1. V2PtC (vanadium platinum carbide) (No. 166): r2SCAN meta-GGA N(E_F) 0.56 per eV per atom
2. intermetallic Ca3MgAg4 (No. 123): r2SCAN meta-GGA N(E_F) 0.51 per eV per atom
3. intermetallic NiGa2 (No. 225): r2SCAN meta-GGA N(E_F) 0.39 per eV per atom
4. La2IrGe3 (lanthanum iridium germanide) (No. 25): r2SCAN meta-GGA N(E_F) 0.50 per eV per atom